{"formula": "K4Sn9", "sg": "P21/c", "xc": "r²SCAN", "heat of formation [eV/atom]": -0.26}